## AlN: AlN with 1 B, 1 Sc and 1 H added, and 2 Al removed, in charge state −1, structure fa8b6c
PBEsol results
net change in energy since the start: -2.13 eV

## copper alloyed with 0.15% yttrium and having 90 nm grains with Σ5(310) boundaries
DFT (PBE) results
Ea for metal self-diffusion in the solute-decorated GB: 0.986 eV
energy of segregation: -2.18 eV

## YBiO2Cl2 [Imma]
r2SCAN+D4 results
smallest energy separation to the next band among states near the valence band maximum: 0.00 eV
effective hole mass mh* along the direction of smallest mass: 0.80 m_0
separation ΔE between the top valence band and the next lower band at the hole band edge: 0.08 eV

## BaAuIn [Pnma]
DFT (r2SCAN) results
density ρ: 8.63 g/cm^3
decomposition energy ΔEd (compound minus competing phases): 20 meV/atom
atomisation energy per atom: 3.34 eV/atom
total density of states (TDOS) at EF: 0.26 per eV per atom

## LiLa2Ir3 [P6_3/mmc]
DFT (PBE) results
magnetic moment per atom: 0.0 μB per atom

## Ruddlesden-Popper barium orthostannate, N_O defect
the study of a defect (r2SCAN, against HSE06's band edges) results
formation energy of the defect with the Fermi level at mid-gap, under growth conditions that favour it: 2.53 eV

## TlSbF6 (thallium hexafluoroantimonate) [R-3]
hybrid DFT (HSE06) results
calculated minimum direct band gap: 5.89 eV

## TiN on 2.75 nm HfO2 and 0.4 nm SiO2, cap plane with 2 Sc, oxygen plane with 3 vacant, contact plane with 4 vacant
DFT (PBEsol) results
work of separation per unit area: 7.83 J/m^2

## Nd2BeTiO6 [R-3], (10-14) surface
DFT (r2SCAN) results
surface formation energy: 1.1 J/m^2

## BaCaSiSe2S2 [Pnma]
DFT (r2SCAN) results
density ρ: 3.55 g/cm^3
atomisation energy per atom: 4.52 eV/atom

## Cl–Si–O–Si(NH)–NH2 dimer structure
DFT (PBE) results
sum of the strain and steric energies: 0.74 eV per dimer

## Si: the Si(001) surface with 2 P, 1 Si and 1 H added, structure e33028
PBEsol results
net change in energy since the start: -2.94 eV

## Ga5Al(BO3)6 [P-3], (10-13) surface
DFT (r2SCAN) results
surface formation energy: 1.2 J/m^2

## GeCl4 [P21/c]
vdW-DF-cx results
calculated energy band gap: 4.0 eV

## BaTh3Ir2Pt2 [Pmmn]
r2SCAN+rVV10 results
calculated energy band gap: 0.0 eV

## RbRu2P2 [I4/mmm]
DFT (PBE) results
magnetic moment per atom: 0.0 μB per atom